Simulation summary

Ta-Co-Al compound TaCo4Al5 (space group P4/mmm), (110) surface, 4.0 Å film
functional: PET-OMat-S (machine-learned potential)
surface energy γ: 2.02 J m⁻²

Hf-Fe-Pt-Al compound HfFePtAl (space group F-43m), (110) surface, 4.4 Å film
functional: DFT (PBEsol)
surface energy γ: 1.89 J m⁻²

Rh-Cu compound Rh5Cu (space group C2/m), (100) surface, 11.9 Å film
functional: DFT (PBEsol)
surface energy γ: 2.84 J m⁻²

SnSe (tin selenide) (space group I4/mmm), (110) surface, 9.1 Å film
functional: DFT (r2SCAN)
surface energy γ: 0.21 J m⁻²

Mg-Au-In compound Mg3Au2In (space group P4/mmm), (101) surface, 9.4 Å film
functional: hybrid DFT (HSE06)
remark: doubtful: it includes the strain energy of another functional's geometry
surface energy γ: 0.91 J m⁻²

trigonal BiF3, (0001) surface, 10.7 Å film
functional: DFT (PBEsol)
surface energy γ: 0.31 J m⁻²

zinc-blende AlAs (space group F-43m), (110) surface, 8.0 Å film
functional: DFT (r2SCAN)
surface energy γ: 0.85 J m⁻²

TiCu2Al4 (space group R3m), (11-20) surface, 4.2 Å film
functional: DFT (r2SCAN)
surface energy γ: 1.36 J m⁻²

V-Cr compound V5Cr (space group P6_3/mmc), (10-10) surface, 8.5 Å film
functional: DFT (PBEsol)
surface energy γ: 2.80 J m⁻²

Ca-Ag-Ga compound Ca6AgGa5 (space group Cmmm), (010) surface, 7.7 Å film
functional: HSEsol
remark: doubtful: it includes the strain energy of another functional's geometry
surface energy γ: 0.88 J m⁻²

LaC8 (lanthanum carbide) (space group P6/mmm), (10-11) surface, 9.5 Å film
functional: DFT (LDA)
remark: doubtful: it includes the strain energy of another functional's geometry
surface energy γ: 1.93 J m⁻²

Ba-Zn-Bi compound BaZn2Bi2 (space group P-3m1), (10-11) surface, 7.2 Å film
functional: r2SCAN+SOC
remark: doubtful: it includes the strain energy of another functional's geometry
surface energy γ: 0.25 J m⁻²

baryte (BaO4S), (001) surface, 3.6 Å film
functional: DFT (r2SCAN)
surface energy γ: 0.42 J m⁻²

HLaO (space group F-43m), (110) surface, 7.9 Å film
functional: SevenNet-l3i5 (machine-learned potential)
surface energy γ: 0.70 J m⁻²

Sc-Ti-Ir-Ni compound ScTiIrNi (space group F-43m), (110) surface, 4.4 Å film
functional: rMS-RPBEl
remark: doubtful: it includes the strain energy of another functional's geometry
surface energy γ: 1.43 J m⁻²

Sc-Pt-Ni-Ga compound ScPtNiGa (space group P6_3mc), (10-10) surface, 10.8 Å film
functional: MACE-MPA-0 (machine-learned potential)
surface energy γ: 1.77 J m⁻²

Mg-La-Ir-Au compound Mg3La3Ir2Au (space group P-62m), (10-10) surface, 19.6 Å film
functional: DFT (PBEsol)
surface energy γ: 1.00 J m⁻²

La2Ti2O7 (lanthanum titanium oxide) (space group C2/m), (110) surface, 17.3 Å film
functional: HISS
remark: doubtful: it includes the strain energy of another functional's geometry
surface energy γ: 0.85 J m⁻²

Sc6FeSe2 (scandium iron selenide) (space group P-62m), (10-10) surface, 19.0 Å film
functional: vdW-DF3-opt2
remark: doubtful: it includes the strain energy of another functional's geometry
surface energy γ: 0.87 J m⁻²

Ca-In-Ga compound Ca3InGa (space group Cmcm), (001) surface, 5.3 Å film
functional: vdW-DF-cx
remark: doubtful: it includes the strain energy of another functional's geometry
surface energy γ: 0.80 J m⁻²

Mg-Sc-Ru compound MgSc3Ru2 (space group P4/mmm), (110) surface, 6.8 Å film
functional: r2SCAN+D3(BJ)-ATM
surface energy γ: 1.90 J m⁻²

ScZrSnC (scandium zirconium tin carbide) (space group P-6m2), (11-20) surface, 5.0 Å film
functional: r2SCAN+D3(BJ)-ATM
surface energy γ: 2.03 J m⁻²

Ti-Fe-Al compound TiFe2Al5 (space group I4/mmm), (100) surface, 9.8 Å film
functional: DFT (PBEsol)
surface energy γ: 2.10 J m⁻²

pyrite-type N2Sn, (001) surface, 5.1 Å film
functional: DFT (PBEsol)
surface energy γ: 1.48 J m⁻²